Calculated properties

* 4H-SiC(000-1), with one H on each top C atom, after adsorbing 2.0 O per nm², reaction 1/2 O2(g) → O(surface), 0.98 nm² cell: HSE06//r2SCAN+rVV10 (remark: r2SCAN+rVV10 missed its lab check on metals; a rebuilt layer, which a real surface needn't reach; on the hexagonally stacked one of this polytype's two terraces) mean ΔE_rxn from zero up to this coverage -1.97 eV, mean energy change of the reaction on going from 1.0 nm⁻² to this coverage -2.37 eV
* H-terminated Ge(111) (one H per top Ge) with 2.4 O per nm² adsorbed, reaction H2O(g) → O(surface) + H2(g), 1.25 nm² cell: r2SCAN+rVV10 (remark: this method missed its lab check on metals) mean ΔE_rxn from zero up to this coverage -0.09 eV